HSE06 run on MnFe8Ga7Te8O48 (C2) finished: formation energy = -1.4 eV/atom
the study of adsorption in HSE06+D4 (starting from r2SCAN+rVV10's structures) run on CdIn4Sb4Se (R3m), (11-20) facet finished: adsorption energy of H by HSE06+D4 = 0.72 eV
r²SCAN run on InGaO2 (R-3m) finished: energy of the cheapest swap of two unlike atoms = 1.25 eV
r²SCAN run on wurtzstannite Cu2MnGeSe4, (0 1 0) facet finished: adsorption energy of O by r2SCAN = 1.929 eV, adsorption energy of OOH by r2SCAN = 4.23 eV, adsorption energy of O less that of OOH by r2SCAN = -2.30 eV